Calculated properties

Compound; Symmetry; System; Functional; Remark; Result
BaMg2N2; P2/m; (110) surface, 10.7 Å film; DFT-PBE; -; "mean distance to the nearest neighbour 2.180 Å; distance between the film's outermost nuclei 9.415 Å; shortest distance between two atoms 2.013 Å"
Pd3AgCu2Sn2; Pm; -; TPSS; -; volume 15.8 Å³ per atom
CoPd2Ni(1 1 0) surface; Pmm2, #25; d_slab = 8.5 Å; RPBE; -; work function 4.80 eV
AuCuSn2(0 1 0) surface; Pnnm, #58; d_slab = 7.3 Å; DFT-PBEsol; -; surface energy 0.80 J/m²
WRu3(0001) surface; P63/mmc, #194; d_slab = 8.6 Å; PET-OMAD-S (machine-learned potential); -; surface energy 2.71 J/m²
InLiO(1 1 0) surface; P4/mmm, #123; d_slab = 4.3 Å; MACE-MPA-0 (machine-learned potential); -; surface energy 0.67 J/m²
CoIrSi4(1 0 1) surface; P4/mmm, #123; d_slab = 9.6 Å; DFT-PBE; -; work function 5.02 eV
Si2CGe; R3m; Ga substituting for Si (3-fold site), 1 in 14; WC; doubtful: it includes the strain energy of another functional's geometry; substitution energy -0.95 eV